According to DFT (r2SCAN), tetragonal FO₄PV₂ (space group No. 141) has a V/N of 11.8 Å³ per atom. According to DFT-PBEsol, tetragonal Y₃Co₂C₂ (yttrium cobalt carbide) (space group No. 119) has a V/N of 17.8 Å³ per atom. According to RPBE, Na2S (space group Pnma) (compare: structure) has a bandgap computed using the RPBE functional of 2.16 eV. According to DFT-PBE, rhombohedral MgZnBe₄N₄ (magnesium zinc beryllium nitride) (space group No. 166) has a V/N of 8.4 Å³ per atom.